Computed values

Q: What does r2SCAN on r2SCAN+rVV10 geometries give for the reaction Si-O + NH3 → Si-NH2 + H-O of one molecule with one Si-O bond in TiSi₂O₆ (amorphous) (lowest of all such bonds tested) (remark: the same calculation in r2SCAN+rVV10 missed its lab check on reaction energies; a learned potential made the glass; the search is unsure in glasses with a metal; includes a lasting rearrangement of the glass)?
A: The E(product) − E(empty glass) − E(free molecule) is -0.53 eV.

Q: What does spin-polarized r2SCAN+rVV10 on geometries relaxed without spin give for a shorted capacitor of polar (Pca21) Hf0.5Zr0.5O2 (001) between RuAl(110) electrodes (8 cation planes thick, ordered alloy, CsCl-type RuAl strained to fit the film, abrupt single-domain model, polarization counted from cubic fluorite, with 1/2 O removed and 1/2 N added for each outermost cation at its top interface, polarized toward the top interface) (remark: not checked against measurements; includes any change in the interface's reconstruction)?
A: The energy change from the stoichiometric interface (relative to O2 and N2 at 0 K, uncorrected) is 2.49 eV per O replaced.

Task: estimate the rev-vdW-DF2 result for the band of the Ge-Cl stretch of Cl bonded to Ge (9 modes per cell) on (111) face of germanium with one chlorine atom chemisorbed on each outermost atom (simulation cell of 1.2 nm²).
Answer: mean bond length ⟨r⟩ of the stretching bonds 2.174 Å

Q: What does r2SCAN+rVV10//rev-vdW-DF2 give for the reaction Al(CH3CH(CH2)CH3)2(hfac)* → Al(CH3CH(CH2)CH3)(hfac)* + CH3CH(CH2)CH3* on Al/Cu-terminated θ-CuAl2(101) (hfac: hexafluoroacetylacetonate) (remark: the same calculation in rev-vdW-DF2 missed its lab check; the barrier may be far too high, as the top wasn't joined to the reactant; no saddle, as the path falls straight to the products; further bonds break past the saddle)?
A: The E_max of the proposed path vs. gas-phase reactant is -1.81 eV.

Q: What does rev-vdW-DF2 give for Rh(hfac)(CO)2 adsorbed on Rh(111) precovered with 23.5 B per nm² (1.57 nm² cell, hfac: hexafluoroacetylacetonate) (remark: the surface itself rearranges; the layer has a lower arrangement that the search missed; the search may have missed a lower arrangement of the layer)?
A: The net QTAIM charge on the adsorbate is -2.26 e, the adsorption-induced work function change is 0.32 eV and the top harmonic vibrational frequency of the adsorbed species is 2968 cm⁻¹.

Task: estimate the r2SCAN ΔSCF on r2SCAN+rVV10 geometries result for a C atom (bonded to 2 H, N and C; one of 2 alike) of intact adsorbed trimethyl(pyrrolidino)silane on pristine W(110) (at a coverage of 0.88/nm²) (remark: its lab check passed, but had no case like this).
Answer: EB(C 1s) (EF = 0, calibrated to one experimental line) 285.72 eV

Q: What does HSE06-D3(BJ) give for the band of the Si-O stretch of O bonded to Hf and Si (mixed with the Hf-O stretch of O bonded to Hf and Si; one mode per cell) at the reacting site after the step O-HfBr3* + H2S → O-HfBr2(SH)* + HBr (earlier: HfBr4 binds at O-H and loses Br as HBr) on low-cristobalite SiO₂(101) (single-silanol coverage: 4.9 nm⁻²) (simulation cell of 1.6 nm²) (remark: such values missed their lab check in r2SCAN+rVV10; the product may have lower forms)?
A: The ν̃_harm is 1036 cm⁻¹.

Task: estimate the RPBE//rev-vdW-DF2 result for the reaction Ta(NH3)(Cp)* → Ta(NH2)(Cp)* + H* on N-terminated ε-TaN(10-11) (remark: this method puts whole depositions too far uphill).
Answer: reaction energy with each species adsorbed separately -1.68 eV

Q: What does PBEsol on rescaled r2SCAN geometries give for a freestanding (110) thin film (t = 0.83 nm) of HfSi₂ (hafnium disilicide) in Cmcm, no. 63 (14 atomic layers, symmetric Si termination, as-cut d12 = 0.38 Å to the subsurface Si layer) (remark: this method missed its lab check on elements' work functions)?
A: The work function Φ is 5.03 eV.

Task: estimate the LAK on r2SCAN geometries result for an O atom (bonded to 3 In and 1 Zn; 3.31 Å from the defect) at an O vacancy (charge 0; the missing O was bonded to 2 In, 1 Ga and 1 Zn; nearest metals In at 2.3 Å, In at 2.4 Å, Zn at 2.5 Å, Ga at 3.0 Å and Zn at 3.2 Å) in amorphous multicomponent oxide with In, Ga and Zn cations in a mole ratio of 2:1:3 (remark: such values missed their lab check; a learned potential made the glass).
Answer: ¹⁷O C_Q 2.58 MHz

Q: What does r2SCAN-D4//ωB97X-D3(BJ) give for the gas-phase reaction Mo(MeCp)(CO)(NO) + Si(CH3)(OSiH3)3 → Mo(Si(OSiH3)3)(MeCp)(CH3)(CO)(NO) (second reactant: a molecular model of a methyl; surface modeled: a low-k organosilicate) (remark: not checked against measurements; part of the path wasn't followed, so the barrier may be higher)?
A: The activation enthalpy at 298 K relative to the separated reactants on the singlet surface is -10.8 kJ/mol.

Q: What does r2SCAN+rVV10 give for the reaction Zr(NMe2)4 → Zr(NMe2)3* + NMe2* (dissociative adsorption) on bare α-Al2O3(0001) (1.37 nm² cell)?
A: The top of the slab's occupied states referenced to vacuum before the step is -6.70 eV and the position of the initial slab's lowest empty electronic state relative to E_vac is -1.34 eV.